Compound & Case & Functional & Remark & ΔEB(Zn 1s, initial state) with respect to the pristine-film Zn average [eV] & Zn 1s binding energy shift in the initial-state approximation, relative to the same atom without the defect [eV] \\
\hline
amorphous indium zinc oxide with an atomic In:Zn ratio of 1:5 & Zn atom (bonded to 4 O; 3.31 Å from the defect) at an O vacancy with one H 2.3 Å away (charge -1; as H on metal; the missing O was bonded to 1 In and 4 Zn; the metals nearest to the vacant site are Zn at 1.5 Å, Zn at 1.7 Å, Zn at 2.0 Å, Zn at 2.4 Å and In at 2.4 Å) & r2SCAN meta-GGA & not checked against measurements; a learned potential made the glass; it may ionize in a larger cell; metals trap two of the electrons, and in HSE06 such forms are almost never as stable as charge +1; without the cell's charged background, about 0.2 eV higher per unit of positive charge; with the core hole its sign may differ & 0.28 & -0.05 \\
amorphous gallium zinc oxide with an atomic Ga:Zn ratio of 1:5 & Zn atom (with a share of the trapped electrons; neighbours O at 1.98, 2.07 and 2.09 Å; nearest metal Zn at 2.54 Å; 1.74 Å from the defect) at an O vacancy (charge 0; the missing O was bonded to 4 Zn; nearest metals Zn at 1.3 Å, Zn at 1.7 Å, Zn at 1.8 Å, Zn at 2.9 Å and Zn at 3.5 Å) & r2SCAN meta-GGA & not checked against measurements; a learned potential made the glass; with the core hole its sign may differ & 0.48 & 0.78 \\
amorphous indium zinc oxide with an atomic In:Zn ratio of 1:3 & Zn atom (bonded to 4 O; 2.92 Å from the defect) at an O vacancy with one H 2.1 Å away (charge -1; as H on metal; the missing O was bonded to 2 In and 2 Zn; the metals nearest to the vacant site are Zn at 1.7 Å, In at 2.0 Å, Zn at 2.3 Å, In at 2.6 Å and Zn at 2.6 Å) & r2SCAN meta-GGA & not checked against measurements; a learned potential made the glass; it may ionize in a larger cell; metals trap two of the electrons, and in HSE06 such forms are almost never as stable as charge +1; without the cell's charged background, about 0.2 eV higher per unit of positive charge; with the core hole its sign may differ & -0.04 & -0.14 \\
amorphous phase of InGaZnO4 (3 K/ps quench) & Zn atom (bonded to 4 O; 3.73 Å from the defect) at an O vacancy with one H 4.4 Å away (charge +1; as H on metal; the missing O was bonded to 2 Ga and 1 Zn; the metals nearest to the vacant site are Ga at 1.8 Å, Ga at 2.0 Å, Zn at 2.7 Å, Zn at 2.9 Å and Zn at 3.2 Å) & r2SCAN meta-GGA & not checked against measurements; a learned potential made the glass; without the cell's charged background, about 0.2 eV higher per unit of positive charge; with the core hole its sign may differ & 0.03 & -0.05 \\